Calculated properties

## cubic SrPt4Sn (F-43m)
BEEF-vdW results
E_form: -0.58 eV per atom